| Compound | Symmetry | Theory | Remark | Result |
|---|---|---|---|---|
| AlZnIrTi | F-43m, no. 216 | PET-MAD-S 1.6 (machine-learned potential) | without LO-TO splitting | top zone-centre optical mode 297 cm-1 |
| Mo3SSe5 | P3m1 | rVV10 | - | formation energy per atom -0.43 eV atom⁻¹ |